| Crystal | Case | Theory | Remark | Result |
|---|---|---|---|---|
| loss of one N atom from adsorbed HCN to the surface, forming CH* and N*, on Si-terminated MoSi2(112) in the tetragonal phase | - | r2SCAN+rVV10//rev-vdW-DF2 | not checked against measurements; the surface itself rearranges | reaction energy (each species adsorbed separately) -0.95 eV |
| bare TiN(100) | reaction C2H3O2* + H2O → AcOH + OH* at a full inhibitor layer of acetic acid (bound by AcOH → C2H3O2* + ½ H2; 5.6 per nm²), 1.78 nm² cell | optB88-vdW//r2SCAN+rVV10 | r2SCAN+rVV10 missed its lab check on layers' densities and losses | reaction energy (from the separated reactants to the adsorbed products) 0.50 eV; reaction energy (from the separated reactants to the separated products) 1.52 eV; desorption energy of the gaseous product 1.02 eV |
| CH3N(ads) → CH2N(ads) + H(ads) on the Co(0001) surface | - | optB88-vdW//rev-vdW-DF2 | not checked against measurements | reaction energy (each species adsorbed separately) 0.14 eV |
| elementary step CH3C(C)CH2* + * → CH3C(C)CH* + H* on Al3Ti(110) with Al termination | - | optB88-vdW//rev-vdW-DF2 | not checked against measurements | reaction energy (each species adsorbed separately) 0.09 eV |
| methylated a-SiO2 representing SiOCH, with surface densities of 2.8 nm⁻² for Si-CH3 and 1.4 nm⁻² for OH | reaction O-[C4H12NSi]* + Ru(acac)3 → O-Ru(acac)2* + [C4H12NSi]acac (Ru(acac)3 = tris(acetylacetonato)ruthenium) at a full inhibitor layer of bis(dimethylamino)dimethylsilane (bound by SiMe2(NMe2)2 + H* → SiC4H12N* + C2H7N; 0.7 per nm²), 1.45 nm² surface unit cell | optB88-vdW//r2SCAN+rVV10 | not checked against measurements; one patch of a glass that a learned potential made; the slab may have a lower form | reaction energy (from the separated reactants to the adsorbed products) -0.35 eV; reaction energy (from the separated reactants to the separated products) 1.69 eV |
| elementary step SiHBr* + * → SiH* + Br* on TaSi2(10-12) with Si termination | - | RPBE//rev-vdW-DF2 | not checked against measurements; the surface itself rearranges | reaction energy (each species adsorbed separately) -0.32 eV |
| direct CO dissociation (CO* → C* + O*) on O-covered Ru(10-15) with 14.8 O adatoms per nm² before reaction | 1.35 nm² surface supercell | RPBE//rev-vdW-DF2 | not checked against measurements; the surface itself rearranges; the layer rearranges into a higher form than its reference, and a lower one may exist; the search may have missed a lower arrangement of the layer | reaction energy (each species adsorbed separately) 3.01 eV |
| reaction CHCHCHCC* → CHCHCH* + C2* on Si-terminated PtSi(011) (axes b < a < c) | - | rev-vdW-DF2 | not checked against measurements; the surface itself rearranges | reaction energy (each species adsorbed separately) 1.13 eV |
| the reaction Ni(iPr-amd)* → Ni(CH3CH(CH3)NC(CH3)NC(CH3)CH3)* + H* on Ni-terminated δ-Ni2Si(100) (axes b < a < c) | iPr-amd: N,N'-diisopropylacetamidinate | RPBE//rev-vdW-DF2 | this method puts whole depositions too far uphill | reaction energy (each species adsorbed separately) -0.22 eV |
| a-Si3N4 with 4.3 NH2/nm² and 4.3 NH/nm² | reaction N-H* + Hf(NMe2)4 → N-Hf(NMe2)3* + HNMe2 (Hf(NMe2)4 = tetrakis(dimethylamido)hafnium) at a full inhibitor layer of butyltrihydroxysilane (bound by Si(nBu)(OH)3 + NH2* → SiC4H11O3* + NH3; 3.4 per nm²), less one molecule per cell,, 1.16 nm² surface unit cell | rev-vdW-DF2//r2SCAN+rVV10 | not checked against measurements; its edge-sharing tetrahedra may be unusually reactive; one patch of a glass that a learned potential made; the reference layer relaxed to a lower form; the separated products may be too high; the slab has a lower form | reaction energy (from the separated reactants to the separated products) 0.00 eV |
| OSG (SiCOH) with two methyl groups per three Si atoms (modeled as Si27C18O45H54) | reaction Si-O + NH3 → Si-NH2 + H-O of one molecule with one Si-O bond, one site picked for a low-lying TS, d(Si–O) = 1.64 Å, ∠Si–O–Si = 130°, attacked Si bound to 3 O + 1 C, leaving O to 2 Si | rev-vdW-DF2 on r2SCAN+rVV10 geometries | the same calculation in r2SCAN+rVV10 missed its lab check on reaction energies; the glass is a bond-switching model | reaction energy (from the free gas and the empty glass, negative if favourable) 0.21 eV |
| surface dissociation step Al(CH3)2Cl* + * → Al(CH3)2* + Cl* on Al/Co-terminated CoAl(110) | - | r2SCAN+rVV10//rev-vdW-DF2 | this method puts whole depositions too far uphill; the slab's lower magnetic state isn't used | reaction energy (each species adsorbed separately) -0.26 eV |
| reaction Mo(N(CH3)2)4* + H* → Mo(N(CH3)2)3* + HN(CH3)2* on Si-terminated Mo3Si(110) | - | RPBE//rev-vdW-DF2 | this method puts whole depositions too far uphill; an adsorbed state has a lower form, perhaps behind a barrier | reaction energy (each species adsorbed separately) -1.97 eV |
| *MoO2(NH) → *MoO2 + *NH on β-Mo2N(001) (Mo/N-terminated) | - | r2SCAN+rVV10//rev-vdW-DF2 | this method puts whole depositions too far uphill | reaction energy (each species adsorbed separately) -0.33 eV |
| amorphous TiO2 with 4.1 OH/nm² | reaction [C6H6N]* + MoCl5 → Cl* + [C6H6N]MoCl4 at a full inhibitor layer of aniline (bound by aniline + OH* → C6H6N* + H2O; 2.7 per nm²), less one molecule per cell,, 1.46 nm² surface unit cell | r2SCAN+rVV10 | not checked against measurements; in the adsorbed product the ligand only bridges to the surface; one patch of a glass that a learned potential made | reaction energy (from the separated reactants to the adsorbed products) -1.77 eV |
| CH_ad → Cad + H_ad on the (111) surface of Cu | - | RPBE//rev-vdW-DF2 | not checked against measurements | reaction energy (each species adsorbed separately) 1.34 eV |